Crystal & Space group & System & Theory & Remark & Result \\
\hline
monoclinic hafnium oxide & P2$_{1}$/c & Zr incorporated on the Hf sublattice complexed with Zr incorporated on the Hf sublattice (Zr$_{Hf}$–Zr$_{Hf}$), charge 0, atom: O with 2 Zr at 2.15 to 2.25 Å and 2 Hf at 2.16 to 2.23 Å, 2.2 Å from the defect & r2SCAN meta-GGA & - & ground-state Bader charge of O -1.36 e; O Bader charge variation ΔQ with respect to the perfect lattice -0.01 e \\
SiO$_{2}$(101) (α-cristobalite, single SiOH: 4.9 nm⁻²) & - & surface O atom (bonded to H and Si, and to Al of the adsorbate; donating an H bond to O; 0.1 Å below the adsorbate-free surface's top heavy atom) beside the adsorbed product of the step O-AlMe2* + N2H4 → O-AlMe(NHNH2)* + CH4 (earlier: AlMe3 monomer binds at O-H and loses Me as CH4), adsorbate coverage of 0.61 per nm² & r²SCAN on r²SCAN+rVV10 geometries & the product may have lower forms & ground-state Bader charge of O -1.55 e; Bader atomic charge q(O) in the core-hole final state, hole charge counted -0.94 e \\
monoclinic zirconia & P2$_{1}$/c & N incorporated on the O sublattice complexed with Sr incorporated on the Zr sublattice (N$_{O}$–Sr$_{Zr}$), defect charge +3, O site with CN = 3, host d(O–Zr) = 2.05–2.16 Å & r2SCAN meta-GGA & - & net atomic charge from Bader analysis for one O atom 5.5 Å from the center of the defect -1.33 e; net atomic charge from Bader analysis for one O atom 5.6 Å from the center of the defect -1.33 e \\